Simulation summary

Crystal & System & Method & Remark & Bader charge of the attacked S [e] & Bader charge of the leaving S [e] \\
\hline
a-GeS2 & reaction S-S + HF → S-F + H-S of one molecule with one S-S bond, at one 2.05 Å bond picked for a low transition state and as typical, with the attacked S bonded to 1 S and 1 Ge, and the leaving S to 1 S and 1 Ge at an angle of 100° to the bond, before the molecule comes & r²SCAN+rVV10 & a learned potential made the glass & -0.32 & -0.31 \\